BaSrUNiO6 (F-43m) by LDA+U (remark: doubtful: it includes the strain energy of another functional's geometry) => energy of mixing from Ba2UNiO6 and Sr2UNiO6 in the Fm-3m structure 3.953 meV/atom